formula  symmetry  case  functional  remark  result
monoclinic ZrO2  -  Sc on the Zr site next to F on the O site, charge +1, spin 1/2, on the O site with 3 Zr at a mean 2.09 Å, about C1 symmetry, nucleus: Sc with 6 O at 2.08 to 2.22 Å and 1 F at 2.19 Å, part of the defect, 2.16 Å from the atom with the most spin  DD-PBE0 on HSE06 geometries  not checked against measurements  ⁴⁵Sc quadrupolar coupling constant C_Q -16.1 MHz
polar orthorhombic HfO2  Pca2_1, orthorhombic  Sr on the Hf site next to Sr on the Hf site, charge 0, spin 1, about C1 symmetry, nucleus: O with 3 Hf at 2.12 to 2.22 Å and 1 O at 2.23 Å, 5.15 Å from the atom with the most spin  HSE  the electron may be partly the host's own  smallest-magnitude principal value of the ¹⁷O hyperfine tensor 6.30 MHz; intermediate-magnitude principal value of the ¹⁷O hyperfine tensor 6.87 MHz; largest-magnitude principal value of the ¹⁷O hyperfine tensor -104 MHz; core spin-polarisation contribution to A_iso(¹⁷O) 31.7 MHz
bare Pd(111)  -  Cl atom (bonded to 3 Pd of the surface) of the adsorbed product of the step TiCl4 → TiCl3* + Cl*, coverage 0.95 per nm²  PBEsol ΔSCF on r²SCAN+rVV10 geometries  not checked against measurements; the product may have lower forms  ΔBE(Cl 2p3/2) vs. Cl bonded to Ti in TiCl4(g) (adsorbate-free surface work function Φ added) -2.52 eV
gallium arsenide GaAs  -  S on the As site next to a Ga antisite on the As site, charge +1, spin 1, about Cs symmetry, nucleus: As with 4 Ga at 2.45 to 2.47 Å, 4.02 Å from the atom with the most spin, mean of 2 alike  HSE  the ground state is unsure; the isotropic part lacks core polarization; in a test radical the isotropic part was over 25% off the all-electron value  smallest-magnitude principal value of the ⁷⁵As hyperfine tensor 6.08 MHz; ⁷⁵As hyperfine principal component A_2 (ordered by magnitude) 7.43 MHz; ⁷⁵As A-tensor principal value A_3 (ordered by increasing magnitude) 42.3 MHz
α-cristobalite SiO2(101) with 4.9 F per nm²  -  etch step (*O)3SiF + CF3(g) → (*O)2SiF(CF3) + *O• (CF3• breaking the Si-O back bond, from the Si side), 1.63 nm² cell  HSE06-D3(BJ)//r²SCAN+rVV10 with a ωB97M-V cluster correction  r2SCAN+rVV10 missed its lab check on barriers; a lower path may exist; semilocal DFT tends to lower or remove radicals' barriers  activation energy from the adsorbed state 2.70 eV; TS energy relative to isolated reactants 2.55 eV; reverse activation energy 0.32 eV; overall forward barrier (maximum energy rise between any two states in reaction order) 2.70 eV
adsorbed atomic nitrogen on the pristine α-Al2O3(1-102) surface  -  0.82 adsorbates per nm²  r²SCAN+rVV10  not checked against measurements  E_ad (negative values indicate attraction to the surface) -0.84 eV; adsorption energy using one-half the total energy of free N2 as the zero 3.95 eV
TiO2(001) (anatase, hydroxylated, terminal OH at 4.7 nm⁻²)  -  Hf atom (bonded to 3 N and 5 C) of intact adsorbed HfCp(NMe2)3, adsorbate coverage of 0.78 per nm²  PBEsol ΔSCF on r²SCAN+rVV10 geometries  not checked against measurements; the real surface's full reconstruction is left out; at best metastable, as a reacted form is lower; less sure for a transition metal in a compound  ΔBE(Hf 4f7/2) relative to Hf bonded to 3 N and 5 C in HfCp(NMe2)3(g) 0.65 eV
bilayer of HfSSe (Se-Hf-S from the bottom) on HfSSe (S-Hf-Se from the bottom) in AbC BcA stacking  -  stacking notation starts at the bottom, capitals mark anions  rev-vdW-DF2 with spin-orbit coupling  not checked against measurements  vacuum-aligned VBM at Γ (upper-side vacuum) -5.724 eV; VBM weight on layer 1 from the bottom 50 %; VBM weight on layer 2 from the bottom 50 %; energy of the conduction band bottom at M with the top-side vacuum level set to zero -5.263 eV; wavefunction weight on layer 1 from the bottom at the conduction band edge E_c 50 %; wavefunction weight on layer 2 from the bottom at the conduction band edge E_c 50 %